DFT (r2SCAN) gives Sc2ZnN [P63/mmc] an elastic shear modulus of 54 GPa and a modulus of elasticity in tension of 138 GPa.
DFT (r2SCAN) gives orthorhombic Ca$_3$Cu$_4$Si$_4$ [Immm, orthorhombic] an elastic shear modulus of 44 GPa and a modulus of elasticity in tension of 113 GPa.
DFT (r2SCAN) predicts that cubic Co$_7$ZnN$_2$ [Fm$\bar{3}$m, cubic] has an elastic shear modulus of 111 GPa and a modulus of elasticity in tension of 285 GPa.
r2SCAN+U+rVV10 gives rock-salt CaO [Fm-3m] an elastic shear modulus of 84 GPa and a modulus of elasticity in tension of 204 GPa. Measurements on CaO (Fm-3m) find a shear modulus of 81 GPa (rock salt, 298 K, Hill average of single-crystal constants, ultrasonic pulse) and a Young's modulus of 200 GPa (ceramic).
DFT (r2SCAN) gives tetragonal Sc$_2$GeS [I4$_1$/amd, tetragonal] an elastic shear modulus of 59 GPa and a modulus of elasticity in tension of 146 GPa.
r2SCAN+rVV10 gives SrMg5Sb4 [P-3m1] an elastic shear modulus of 22 GPa and a modulus of elasticity in tension of 58 GPa.
DFT (r2SCAN) predicts that tetragonal Hf$_4$TaC$_4$ [I4/m, tetragonal] has an elastic shear modulus of 140 GPa and a modulus of elasticity in tension of 347 GPa.
DFT (r2SCAN) predicts that tetragonal CaRuSi [P4/nmm, tetragonal] has an elastic shear modulus of 48 GPa and a modulus of elasticity in tension of 119 GPa.
DFT (r2SCAN) predicts that monoclinic Nb$_2$Te$_2$Se [P2$_1$/m, monoclinic] has an elastic shear modulus of 36 GPa and a modulus of elasticity in tension of 90 GPa.
DFT (r2SCAN) gives tetragonal Ti$_7$W$_8$ [P4$_2$/mnm, tetragonal] an elastic shear modulus of 60 GPa and a modulus of elasticity in tension of 164 GPa.
DFT (r2SCAN) gives triclinic ordered In$_{0.5}$GaAl$_{0.5}$O$_3$ [P$\bar{1}$, triclinic] an elastic shear modulus of 78 GPa and a modulus of elasticity in tension of 203 GPa.
r2SCAN+rVV10 predicts that Sc2AgSi2 [P4/mbm] has an elastic shear modulus of 69 GPa and a modulus of elasticity in tension of 171 GPa.
r2SCAN+rVV10 gives Pb5Bi2Te8 [P-3m1] an elastic shear modulus of 23 GPa and a modulus of elasticity in tension of 57 GPa.
r2SCAN+rVV10 predicts that tetragonal SrHBr [P4/nmm, tetragonal] has an elastic shear modulus of 24 GPa and a modulus of elasticity in tension of 61 GPa.
r2SCAN+rVV10 predicts that Y3Cu2In3 [P-62m] has an elastic shear modulus of 37 GPa and a modulus of elasticity in tension of 95 GPa.
DFT (r2SCAN) gives monoclinic Ca$_2$RuGe$_2$ [C2/m, monoclinic] an elastic shear modulus of 41 GPa and a modulus of elasticity in tension of 101 GPa.